Simulation summary

| Crystal | Symmetry | Functional | Heat of formation [eV atom⁻¹] |
|---|---|---|---|
| Hf6 N9 Sc2 | P-31m | r2SCAN | -1.95 |
| Pt3CuAg2 | P-31m | r2SCAN | -0.09 |
| BaLu4Sn4Se | Pmmn | r2SCAN+rVV10 | -1.00 |
| Bi4 Se5 Te1 | P2/m | r2SCAN+rVV10 | -0.38 |